We ran r2SCAN meta-GGA on the Al_Si defect with 3 Ge and 1 Si in its coordination shell at site 1 in plane 3 of the Si0.5Ge0.5/a-Ti0.50(Si,Ge)0.50 junction (wide sample 7) and found that its dopant-induced volume change is 0.914 Å^3, its residual energy after dopant removal is 0.0011 eV and its magnitude of the residual volume change ΔV_res after dopant removal is 0.15 Å^3. When B substituting for Si in plane 2 (site 1, 4 Si neighbors) at the a-Ni0.50Si0.50/Si interface, sample 3 is calculated with r2SCAN meta-GGA, the dopant-induced volume change is -10.5 Å^3, the residual energy after dopant removal is 0.00081 eV and the magnitude of the residual volume change ΔV_res after dopant removal is 0.080 Å^3.